Crystal & Method & Hirshfeld charge on V in the product [e] & Hirshfeld charge on Si in the product [e] \\
\hline
the gas-phase insertion VCl4 + SiF2 → V(SiClF2)Cl3 & ωB97X-D3(BJ) & 0.28 & 0.38 \\